DFT results

According to r²SCAN+rVV10, H2 adsorbed on a full inhibitor layer of 3-hexyne (bound by hexyne + H* → C6H11*; 3.0 per nm²) on hydroxylated monoclinic ZrO$_{2}$ ($\bar{1}$11) surface with a bridging OH density of 4.5 nm⁻² (1.33 nm² supercell) has a shortest distance from the molecule's H to the surface's Zr of 2.52 angstrom and a net charge of the adsorbed molecule by Bader charge analysis of 0.00 e.